First-principles data

Task: estimate the HSE06 result for ordered In$_{0.25}$Ga$_{0.75}$P$_{0.5}$Sb$_{0.5}$ (Pm) (-4.5% uniaxial deformation along [100]).
Answer: energy relative to the unstrained cell 21.26 meV/atom and uniaxial stress, positive in tension -5.886 GPa

Q: What does LDA give for Ta$_7$Cr (Cmmm)?
A: The density of states within about 0.2 eV of the Fermi level is 1.211 states/eV per atom.

Task: estimate the ωB97X result for MgPb$_2$SnS$_4$ (P2/m).
Answer: computed band gap 4.22 eV

Task: estimate the r2SCAN result for Sn$_5$SiO$_{12}$ (Cm).
Answer: highest zone-centre vibration of the computed cell 1073 cm⁻¹

Q: What does r2SCAN give for SnSi$_5$ (I-4m2) (P = 1.5 GPa)?
A: The lowest optical phonon at the zone centre (negative if imaginary) is 90.67 cm⁻¹, the mean lattice thermal conductivity at 300 K is 50.09 W/(m K), the lattice thermal conductivity across the c axis at 300 K is 58.24 W/(m K) and the mean lattice thermal conductivity at 300 K with a single isotope of each element is 54.83 W/(m K).

Q: What does HISS give for Ti$_3$W$_3$Ge$_2$Si (P-62m)?
A: The bulk modulus is 216 GPa.

Q: What does r2SCAN-L give for MnGaGe (P4/nmm) (remark: doubtful)?
A: The volume is 15.1 Å³ per atom.

Task: estimate the r2SCAN result for BaSbO$_3$ (C2/m).
Answer: volume 15.3 Å³ per atom